Q: What does DFT (PBEsol) give for MgGa2Se2Te2 (No. 5) (-1% biaxial strain in the (100) plane) (remark: without LO-TO splitting)?
A: The highest optical phonon frequency at Γ is 270 cm^-1.

Task: estimate the LAK result for Ag2Sb (Fm-3m).
Answer: volume 26 Å3/atom

Task: estimate the DFT (PBEsol) result for LuCo4Au (No. 216) (remark: doubtful).
Answer: electronic density of states near the Fermi level (within about 0.2 eV) 1.325 states/eV per atom

Task: estimate the hybrid DFT (HSE06) result for Sc4IrAu (No. 123).
Answer: electronic density of states near the Fermi level (within about 0.2 eV) 0.547 states/eV per atom, spin polarization around the Fermi energy 53.85 %, Hill shear modulus 39.36 GPa, aggregate Young's modulus Y (VRH) 102.6 GPa, C11 166.1 GPa and C12 38.29 GPa

Task: estimate the WC result for MgCd2SSe2 (No. 156) (remark: doubtful: the gap is so narrow that the bands may be inverted).
Answer: conduction-band effective mass 0.20 m_0

Task: estimate the rVV10 result for Lu2IClBr4 (No. 1) (remark: doubtful).
Answer: harmonic mean of the directional hole effective masses 1.118 m_0

Task: estimate the PBE0 result for Sc2InGaN4 (Pm) (on the lattice of Sc2InAlN4).
Answer: computed E_gap 3.5 eV

Q: What does HLE16 give for SrYCuSe3 (No. 63)?
A: The conduction-band effective mass is 0.75 m_0.

Q: What does MACE-MPA-0 (machine-learned potential) give for HfMo2CN2 (No. 107)?
A: The lowest ω_opt(Γ) (< 0 if imaginary) is 96.66 cm^-1.

Q: What does DFT (LDA) give for aluminum monoxycarbide (No. 115) (+2% biaxial strain in the (001) plane)?
A: The energy difference ΔE with respect to the unstrained lattice is 5.745 meV per atom and the average in-plane stress (tensile positive) is 4.295 GPa.

Task: estimate the DFT (r2SCAN) result for TiRuAgPt (No. 47).
Answer: volume 15 Å3/atom

Q: What does DFT (PBEsol) give for Hf2ZnCd (No. 123)?
A: The formation energy is -0.1 eV per atom.

Task: estimate the hybrid DFT (HSE06) result for Cu3Au-type Pt3Ni.
Answer: computed E_gap 0.0 eV

Q: What does GLLB-SC give for BaSr2As2 (No. 164)?
A: The conduction-band effective mass is 0.75 m_0.

Q: What does PBEsol+DMFT give for Hf3TiN4Br4 (No. 6)?
A: The largest persistent d-electron local moment in the paramagnet is 0.023 Bohr magnetons and the largest unscreened (instantaneous) d-shell local moment is 1.301 Bohr magnetons.

Q: What does DFT (r2SCAN) give for Ca2YLuCo4Ge4 (No. 12)?
A: The B0 is 87 GPa.